{"compound": "Al1 Na1 Se2", "space_group": "I-42d", "method": "r2SCAN meta-GGA", "E_compound − E_competing phases [meV per atom]": -61}
{"compound": "Ni1 Y3", "space_group": "Pnma", "method": "r2SCAN meta-GGA", "magnetization M [Bohr magnetons per atom]": 0.18}
{"compound": "ordered ZnSe0.2S0.8", "space_group": "Imm2", "method": "a calculation of effective masses (r2SCAN on HSE06's structure, without spin-orbit coupling)", "m_h* along the lightest direction [m0]": 0.25, "VB1–VB2 splitting at the VBM [eV]": 0.14}
{"compound": "Ba1 H3 Na1", "space_group": "Pm-3m", "method": "r2SCAN meta-GGA", "mass per unit volume [g cm⁻³]": 3.54, "E_compound − E_competing phases [meV per atom]": 29, "cohesion energy [eV/atom]": 2.49}
{"compound": "Cd1 Mg1 P2 Zn1", "space_group": "P3m1", "method": "r2SCAN meta-GGA", "ε_s": 19.3}
{"compound": "As3 Sr2 Zn2", "space_group": "C2/m", "method": "r2SCAN meta-GGA", "ΔE_f [eV/atom]": -0.95}
{"compound": "Ga6 Rh4 Sr1", "space_group": "P-6m2", "method": "r2SCAN meta-GGA", "solar absorptance of a flat surface [%]": 32, "Q_LSP (−ε′/ε″) at 633 nm": 0.47, "power reflection coefficient at 633 nm [%]": 64, "light transmittance τ_v of a layer of thickness 10 nm under daylight illumination [%]": 26, "reflectance difference between polarizations at 633 nm [points]": 10, "avg. imaginary dielectric constant from band-to-band transitions (800–2500 nm)": 54.9}
{"compound": "Mg1 O6 Sn2 Sr1", "space_group": "C2/m", "method": "HSE06 hybrid DFT", "computed smallest valence-to-conduction band separation at the same k-point [eV]": 4.82, "mass per unit volume [g cm⁻³]": 4.94}